SnI2O6F2 (P21), sheet, 1 layer by CHGNet 0.3.0+D3(BJ) (machine-learned potential) → cleavage energy 0.3 J/m²
monoclinic CaO4Sb2 (C2/m, No. 12) by LDA → volume 16 Å³ per atom
1T-hafnium ditelluride (P-3m1, No. 164) by r2SCAN+D3(BJ) → lattice constant a 3.967 Å, lattice constant c 6.757 Å; vs experimental value: a = 3.95, c = 6.66 Å (hexagonal)
VW4Si3 (I4/mcm), (101) surface, 8.6 Å film by HSE06 → calculated band gap 0.0 eV
monoclinic CoFe3Ir4Zr4 (P2/m, No. 10) by MACE-MPA-0 (machine-learned potential) → transverse speed of sound in a polycrystal 2.517 km/s, elastic Debye temperature 334.3 K
RhNi4Al5 (P4/mmm), (110) surface, 4.1 Å film by r2SCAN → work function 4.8 eV
monoclinic CaRb2Se4Sn2(0 1 0) surface (C2/m, No. 12), 4.2 Å film by r2SCAN → surface energy 0.3 J/m²
orthorhombic N4Ti2Zr (Cmcm, No. 63), Ga_Ti, 1 in 12 by r2SCAN+rVV10 → density of states within about 0.4 eV of the Fermi level 0.126 states/eV per atom